DFT results

compound, space group, system, theory, remark, result
Si2Se3S, Cm, Al on Si's site, DD-RSH-CAM, further charges may be stable, charge-state transition level (0/1−) referenced to the VBM 0.96 eV; charge-state transition level (0/1−) under the CBM 2.71 eV
HfTiO4 (hafnium titanate), P-1, point defect H_{i}, HSE06 hybrid DFT, further charges may be stable, charge-state transition level (1+/0) referenced to the VBM 3.85 eV; charge-state transition level (1+/0) under the CBM 1.11 eV
Pb2B2O5, P1, "point defect Eu_{Pb}, 1a site at (0.66, 0.47, 0.66)", HSE06 hybrid DFT, -, charge-state transition level (1+/0) referenced to the VBM 1.70 eV; charge-state transition level (1+/0) under the CBM 2.06 eV
LiAsSe2, Cc, Co on Li's site, r2SCAN with HSE06 band edges, further charges may be stable, charge-state transition level (2+/1+) referenced to the VBM 0.09 eV; charge-state transition level (2+/1+) under the CBM 1.19 eV; charge-state transition level (1+/0) referenced to the VBM 1.12 eV; charge-state transition level (1+/0) under the CBM 0.17 eV